Calculated properties

the reaction CH3CH* → CH2CH* + H* on Rh(211) / rev-vdW-DF2 (remark: this method missed its lab check) / activation energy from the adsorbed reactant 0.34 eV
CH3CHC(O)CHCCHCHCH(a) → CH3CHC(O)CHCCHCHC(a) + H(a) on the Ru(0001) facet / rev-vdW-DF2 (remark: this method missed its lab check) / activation energy from the adsorbed reactant 0.29 eV
reaction Mo((CH3)3CN)2(N(CH3)2)2* → Mo((CH3)3CN)2(CH3NCH2)(N(CH3)2)* + H* on Mo(110) precovered with 9.1 H per nm², supercell area of 1.75 nm² / r2SCAN+rVV10//rev-vdW-DF2 (remark: the same calculation in rev-vdW-DF2 missed its lab check on clean surfaces' barriers) / activation energy from the adsorbed reactant 0.43 eV / energy of the activated complex relative to the reactant in the gas phase -4.37 eV / ΔETS relative to the clean surface (gas-phase reference for both) 0.45 eV